Simulation summary

Pt5Ag (Cmmm, No. 65) (on the lattice of Pt5Cu) was studied in DFT-r2SCAN, where its D(E) averaged from about 0.2 eV below to about 0.2 eV above EF equals 0.970 states/eV per atom. ordered Cs0.5Rb1.5Te (P-4m2, No. 115) was studied in DFT-PBEsol, where its calculated band gap equals 1.78 eV. La5Ag (P4/mmm) was studied in r²SCAN+rVV10, where its average volume per atom equals 32.5 A^3/atom. Within DFT-PBEsol, Pb2SnSSe2 (P-3m1, No. 164) (+1% biaxial strain in the (10-10) plane) (remark: without LO-TO splitting) is found to have a top zone-centre optical mode of 201 1/cm.